First-principles data

| formula | symmetry | method | result |
|---|---|---|---|
| Li₄Mn₃SnO₈ | C2/m | HSE06 hybrid DFT | computed band gap with spin-orbit coupling 2.10 eV |
| MnCo₂ | P-3m1 | r2SCAN meta-GGA | site moments (Mn) 3.40 μB; site moments (Co) 2.03 μB |
| Ti₂Co₂Ni | Cmcm | r2SCAN meta-GGA | mean Bader basin volume (Ti) 9.6 Å³; mean Bader basin volume (Co) 14.8 Å³; mean Bader basin volume (Ni) 15.1 Å³ |
| LiCuPaS₃ | P2₁/m | r2SCAN meta-GGA | mean electron mass 14.00 m_e |